Computed values

Mg on Zr's site in amorphous Ru50Zr50, mean over sites / r2SCAN (remark: a learned potential made the glass) / Mg Bader charge: 1.55 e / atomic volume of Mg from Bader analysis: 6.0 Å^3 / μ(Mg): 0 Bohr magnetons / nearest-neighbour distance from Mg: 2.69 Å
magnesia (MgO), Na<sub>Mg</sub>–Ga<sub>Mg</sub> center, charge state 0 / r2SCAN / Bader partial charge q on one magnesium atom lying 4.4 Å from the defect center: 1.67 e